Computed values

We ran r2SCAN on PtRh2Te2 in #72 and found that its volume-specific absorption cross-section σ_abs/V of a small sphere in H₂O (400–700 nm) is 15 μm²/μm³ and its volume-specific absorption cross-section σ_abs/V of a small sphere in H₂O (700–1350 nm) is 4.4 μm²/μm³.
When YMgPtAu in #216 is calculated with r2SCAN, the volume-specific absorption cross-section σ_abs/V of a small sphere in H₂O (400–700 nm) is 37 μm²/μm³ and the volume-specific absorption cross-section σ_abs/V of a small sphere in H₂O (700–1350 nm) is 2.3 μm²/μm³.
When Hf2CoCuSn2 in #156 is calculated with r2SCAN, the volume-specific absorption cross-section σ_abs/V of a small sphere in H₂O (400–700 nm) is 10 μm²/μm³ and the volume-specific absorption cross-section σ_abs/V of a small sphere in H₂O (700–1350 nm) is 3.5 μm²/μm³.
We ran r2SCAN on IrCu2 in #164 and found that its volume-specific absorption cross-section σ_abs/V of a small sphere in H₂O (400–700 nm) is 14 μm²/μm³ and its volume-specific absorption cross-section σ_abs/V of a small sphere in H₂O (700–1350 nm) is 4.0 μm²/μm³.